Simulation summary

Crystal & System & Theory & Remark & Frequency below which phonons carry 50% of the heat [THz] & Phonon mean free path Λ corresponding to a normalized cumulative thermal conductivity of 50% [nm] \\
\hline
4H-SiC & Al interstitial, 4H phase at 300 K, 1 × 10^20 cm^-3 of defects with charge +3, in the relaxation time approximation, ignoring scattering by free carriers & r²SCAN + T-matrix and Boltzmann transport & this method missed its lab check on dopants that give free carriers; the defect's scattering is probably a little low & 3.6 & 1200 \\